DFT results

| Compound | System | Method | Remark | Result |
|---|---|---|---|---|
| uncovered (110) face of tungsten | Br atom (in Br2Ti; bonded to Ti, and to W of the surface; one of 2 alike) of reacted TiBr4 (split into Br2Ti (on W) and 2 × Br (on W)), coverage 0.88 × 10¹⁴ cm⁻² | RPBE ΔSCF on r2SCAN+rVV10 geometries | not checked against measurements; other products may be lower | Br 3d5/2 binding energy shift relative to Br bonded to Ti in gas-phase TiBr₄ (work function of the adsorbate-free surface added) -1.88 eV |
| O-precovered Ru(0001) (0.25 ML, hcp sites, 2×2) | Br atom (bonded to Ti, and to Ru of the surface) of intact adsorbed TiBr4, coverage 0.99 × 10¹⁴ cm⁻² | PBEsol ΔSCF on r2SCAN+rVV10 geometries | not checked against measurements; partly dissociated, with a bond stretched by over 18%; at best metastable, as a reacted form is lower; a bond of the surface opens | Br 3d5/2 binding energy shift relative to Br bonded to Ti in gas-phase TiBr₄ (work function of the adsorbate-free surface added) -1.93 eV |
| α-cristobalite SiO₂ (101) with silanol number α_OH = 4.9 nm⁻² (single silanols) | Br atom (in Br2Sb; bonded to Sb; one of 2 alike) of the adsorbed product of the step O-H* + SbBr3 → O-SbBr2* + HBr, coverage 0.61 × 10¹⁴ cm⁻² | r2SCAN ΔSCF on r2SCAN+rVV10 geometries | not checked against measurements; the product may have lower forms; less sure, as electrons probably drifted into a level that the hole pulls down | Br 3d5/2 core-electron binding energy shift (ΔCEBE) relative to Br bound to Sb in an isolated SbBr₃ molecule -0.95 eV; final-state effect on the Br 3d5/2 core-electron binding energy shift from Br bonded to Sb in gaseous SbBr₃ -0.55 eV |
| bare CoSi2(111), ending in a Si-Co-Si trilayer | Br atom (in Br2Si; bonded to Si; one of 2 alike) of reacted SiBr4 (split into Br2Si (on Co and Si) and 2 × Br (on Co and Si)), coverage 0.91 per nm² | RPBE ΔSCF on r2SCAN+rVV10 geometries | not checked against measurements; other products may be lower | Br 3d5/2 binding energy shift relative to Br bonded to Si in gas-phase SiBr₄ (work function of the adsorbate-free surface added) -2.44 eV |